{"formula": "NaCl-type Al0.75Sc0.25N with 2.08% Mg and 2.08% Si substitution on the cation sublattice", "case": "unstressed, disorder represented by a single Al34Sc12SiMgN48 quasirandom cell", "xc": "r2SCAN+rVV10", "remark": "this method missed its lab check", "energy relative to the wurtzite-type (B4) structure [meV per formula unit]": 162.6}
{"formula": "SiF3 adsorbed on Si-terminated Mo3Si(110) precovered with 14.8 F per nm²", "case": "slab area 1.35 × 10⁻¹⁴ cm² per cell", "xc": "r2SCAN+rVV10//rev-vdW-DF2", "remark": "the same calculation in rev-vdW-DF2 missed its lab check on clean surfaces; the surface itself rearranges; the layer rearranges into a higher form than its reference, and a lower one may exist; the layer has a lower arrangement that the search missed; may include a further rebuilding of the surface", "formation energy relative to HF(g), SiH4(g) and H2(g) [eV]": -4.17, "change in E_ads with respect to the pristine surface (positive = less strongly bound) [eV]": 0.66}